DFT results

| Crystal | Case | Theory | Remark | Quadrupole coupling C_Q of ¹⁷O [MHz] |
|---|---|---|---|---|
| amorphous InGaZnO4 (cooled at 3 K/ps) | O atom (bonded to 2 In, 1 Ga and 1 Zn; 3.65 Å from the defect) at an O vacancy holding one H (charge +1; as H on metal; the missing O was bonded to 1 Ga and 3 Zn; nearest metals Ga at 1.8 Å, Zn at 1.9 Å, Zn at 2.9 Å, Zn at 3.1 Å and Ga at 3.3 Å) | LAK on r²SCAN geometries | such values missed their lab check; a learned potential made the glass; includes a lasting rearrangement of the glass | 2.05 |